DFT results

## BeZnTe₂ in Cm
r²SCAN results
energy relative to the Pna21 ordering: 23.21 meV per atom

## ordered Cd₀.₅Hg₀.₅S in P2₁
Stillinger-Weber (force field) results
energy relative to the Pna21 ordering: 0.013 meV per atom